Relaxed structures from a DFT study of Ga on As's site next to Mg on Ga's site in GaAs (F-43m)

They can include metastable forms, forms that only their symmetry keeps from distorting, and reference structures, such as a clean host or a free molecule. Many lattices were held, and may come from another functional. Learned potentials proposed many of the starting structures, and made any amorphous part.

A supercell with the defect (107 As, 108 Ga and 1 Mg atoms, charge +3), relaxed in r2SCAN:
216
Lattice="0 0 -17.0037 17.0042 0 0 0 -17.0043 0" pbc="T T T"
Ga 11.317 -17 -16.999
Ga 8.505 -14.166 -17.001
Ga 5.673 -11.331 -17.001
Ga 11.325 -11.325 -16.995
Ga 17.001 -11.318 -17
Ga 2.842 -8.514 -16.996
Ga 8.503 -8.503 -16.998
Ga 14.166 -8.505 -17.001
Ga 5.693 -5.693 -16.986
Ga 11.331 -5.672 -17.001
Ga 8.514 -2.842 -16.996
Ga 14.136 -2.836 -17.002
Ga 14.095 -14.095 -16.931
Ga 16.894 -16.89 -16.808
Ga 3.075 -3.074 -16.764
As 1.452 -15.563 -15.56
As 7.09 -15.583 -15.581
As 12.74 -15.593 -15.578
As 9.917 -12.75 -15.585
As 4.256 -12.747 -15.582
As 15.594 -12.74 -15.578
As 1.418 -9.919 -15.583
As 7.086 -9.919 -15.585
As 12.751 -9.917 -15.585
As 4.253 -7.09 -15.585
As 9.919 -7.086 -15.585
As 15.584 -7.09 -15.582
As 1.378 -4.271 -15.567
As 7.09 -4.253 -15.585
As 12.748 -4.256 -15.582
As 4.272 -1.377 -15.567
As 9.919 -1.418 -15.583
As 15.566 -1.45 -15.562
Ga 5.672 -14.167 -14.166
Ga 11.324 -14.16 -14.158
Ga 2.837 -11.331 -14.165
Ga 8.502 -11.333 -14.166
Ga 14.16 -11.324 -14.158
Ga 0.001 -8.506 -14.166
Ga 5.676 -8.506 -14.163
Ga 11.333 -8.502 -14.166
Ga 8.507 -5.675 -14.163
Ga 14.168 -5.672 -14.166
Ga 11.331 -2.836 -14.165
Ga 8.506 0 -14.166
Ga 14.153 -16.985 -14.143
Ga 16.986 -14.151 -14.142
Ga 2.852 -5.692 -14.146
Ga 5.693 -2.852 -14.146
Ga 0.003 -2.828 -14.125
Ga 2.829 -0.002 -14.124
As 9.917 -15.587 -12.751
As 7.085 -12.752 -12.753
As 12.751 -12.751 -12.751
As 4.253 -9.919 -12.752
As 9.919 -9.918 -12.752
As 15.587 -9.917 -12.751
As 7.087 -7.087 -12.751
As 12.752 -7.085 -12.753
As 9.919 -4.252 -12.752
As 4.257 -15.583 -12.748
As 15.586 -15.586 -12.745
As 1.422 -12.748 -12.749
As 1.413 -7.089 -12.749
As 4.253 -4.253 -12.748
As 15.584 -4.256 -12.748
As 1.419 -1.418 -12.733
As 7.089 -1.413 -12.749
As 12.749 -1.421 -12.749
Ga 11.333 -17 -11.334
Ga 17 -17 -11.325
Ga 2.837 -14.166 -11.333
Ga 8.503 -14.165 -11.335
Ga 14.162 -14.162 -11.331
Ga 5.672 -11.333 -11.336
Ga 11.333 -11.333 -11.334
Ga 17 -11.332 -11.334
Ga 2.841 -8.503 -11.335
Ga 8.504 -8.504 -11.334
Ga 14.166 -8.502 -11.336
Ga 0.001 -5.671 -11.332
Ga 5.676 -5.675 -11.332
Ga 11.333 -5.672 -11.336
Ga 2.842 -2.842 -11.324
Ga 8.503 -2.84 -11.335
Ga 14.166 -2.837 -11.333
Ga 5.672 0 -11.332
As 1.418 -15.584 -9.922
As 7.087 -15.587 -9.921
As 12.75 -15.585 -9.92
As 4.253 -12.751 -9.921
As 9.918 -12.751 -9.92
As 15.585 -12.75 -9.92
As 1.418 -9.916 -9.922
As 7.086 -9.918 -9.92
As 12.752 -9.918 -9.92
As 4.253 -7.086 -9.919
As 9.919 -7.086 -9.92
As 15.587 -7.087 -9.921
As 1.418 -4.255 -9.919
As 7.086 -4.252 -9.919
As 12.751 -4.252 -9.921
As 4.255 -1.418 -9.919
As 9.916 -1.417 -9.922
As 15.584 -1.418 -9.922
Ga 2.838 -17 -8.52
Ga 8.504 -17 -8.505
Ga 0.002 -14.166 -8.516
Ga 5.68 -14.16 -8.514
Ga 11.333 -14.166 -8.505
Ga 2.843 -11.325 -8.513
Ga 8.504 -11.333 -8.505
Ga 14.166 -11.333 -8.506
Ga 5.672 -8.502 -8.505
Ga 11.333 -8.504 -8.505
Ga 17 -8.504 -8.506
Ga 2.837 -5.672 -8.507
Ga 8.502 -5.672 -8.505
Ga 14.16 -5.68 -8.514
Ga 5.673 -2.837 -8.507
Ga 11.325 -2.842 -8.513
Ga 17.001 -2.838 -8.52
Ga 14.167 -0.001 -8.516
As 4.26 -15.593 -7.098
As 9.918 -15.585 -7.088
As 15.575 -15.574 -7.098
As 7.087 -12.751 -7.087
As 1.407 -12.74 -7.098
As 12.749 -12.749 -7.089
As 4.253 -9.917 -7.088
As 9.918 -9.918 -7.087
As 15.585 -9.918 -7.088
As 1.422 -7.089 -7.09
As 7.085 -7.085 -7.086
As 12.751 -7.086 -7.087
As 4.256 -4.256 -7.091
As 9.917 -4.252 -7.088
As 15.594 -4.26 -7.098
As 1.423 -1.423 -7.104
As 7.088 -1.421 -7.089
As 12.74 -1.407 -7.098
Ga 0 -17.001 -5.746
Ga 5.694 -16.985 -5.685
Ga 8.507 -14.162 -5.676
Ga 14.162 -14.161 -5.677
Ga 2.906 -14.096 -5.742
Ga 0.002 -11.322 -5.672
Ga 5.68 -11.324 -5.678
Ga 11.333 -11.333 -5.672
Ga 2.837 -8.505 -5.672
Ga 8.503 -8.503 -5.673
Ga 14.162 -8.507 -5.676
Ga 5.672 -5.671 -5.671
Ga 11.324 -5.68 -5.678
Ga 16.986 -5.696 -5.687
Ga 14.095 -2.907 -5.743
Ga 2.838 -2.836 -5.702
Ga 8.505 -2.837 -5.672
Ga 11.322 -0.001 -5.671
As 7.092 -15.586 -4.252
As 12.742 -15.574 -4.264
As 1.43 -15.548 -4.29
As 9.918 -12.75 -4.253
As 15.575 -12.741 -4.264
As 1.418 -9.916 -4.254
As 7.088 -9.917 -4.251
As 12.75 -9.918 -4.253
As 4.257 -7.09 -4.255
As 9.917 -7.087 -4.251
As 15.586 -7.092 -4.253
As 1.452 -4.278 -4.275
As 7.09 -4.256 -4.255
As 4.275 -1.449 -4.271
As 9.916 -1.418 -4.254
As 15.547 -1.426 -4.292
As 4.26 -12.74 -4.245
As 12.74 -4.26 -4.245
Ga 3.017 -16.906 -2.932
Ga 5.694 -14.153 -2.853
Ga 14.152 -5.695 -2.853
Ga 16.894 -3.029 -2.948
Ga 8.512 -17 -2.838
Ga 11.323 -14.167 -2.832
Ga 0 -14.092 -2.838
Ga 2.838 -11.318 -2.838
Ga 8.504 -11.333 -2.838
Ga 14.167 -11.322 -2.833
Ga 5.672 -8.506 -2.834
Ga 11.333 -8.504 -2.839
Ga 17 -8.513 -2.838
Ga 2.829 -5.714 -2.832
Ga 8.506 -5.672 -2.834
Ga 5.713 -2.828 -2.833
Ga 11.318 -2.838 -2.838
Ga 14.091 0.001 -2.835
Mg 0.308 -0.313 -2.521
As 4.272 -4.271 -1.457
As 4.275 -15.567 -1.385
As 9.916 -15.584 -1.416
As 15.547 -15.547 -1.408
As 1.423 -12.734 -1.411
As 7.088 -12.749 -1.413
As 12.74 -12.74 -1.427
As 4.255 -9.919 -1.416
As 9.916 -9.916 -1.417
As 15.584 -9.916 -1.416
As 1.419 -7.105 -1.416
As 7.089 -7.089 -1.421
As 12.749 -7.089 -1.413
As 9.919 -4.255 -1.416
As 15.566 -4.276 -1.384
As 7.105 -1.418 -1.416
As 12.733 -1.423 -1.411
Ga 2.839 -14.136 0.002
Ga 0.003 -5.713 -0.006
Ga 5.713 -0.001 -0.006
